Calculated properties

Within r²SCAN+rVV10, the reaction Si4H10(g) → Si2H5* + Si2H5* (dissociative adsorption) at two bonded surface atoms (bare Ge and bare Ge) on H-terminated Ge(110) except at the reaction site (1.36 nm² supercell) is found to have a Si-Ge distance at the transition state (a bond that the reaction forms, shorter of two) of 2.58 Å, a Si-Ge distance at the transition state (a bond that the reaction forms, longer of two) of 2.75 Å, a Si-Si distance at the transition state (a bond that the reaction breaks) of 2.55 Å and a lower bound on the transition state's imaginary frequency of 344 cm-1.

The reaction Si2H6(g) → Si2H5* + H* (dissociative adsorption) at the two atoms of one dimer (bare Ge and bare Ge) on clean Si₀.₅Ge₀.₅(001)-(2×1) surface, pseudomorphically strained to Si (−2.0% strain) (2.36 nm² supercell) was studied in r²SCAN+rVV10 (remark: one random arrangement of the alloy), where its Si-Ge distance at the transition state (a bond that the reaction forms) equals 2.78 Å, its H-Ge distance at the transition state (a bond that the reaction forms) equals 1.68 Å, its Si-H distance at the transition state (a bond that the reaction breaks) equals 1.76 Å and its lower bound on the transition state's imaginary frequency equals 207 cm-1.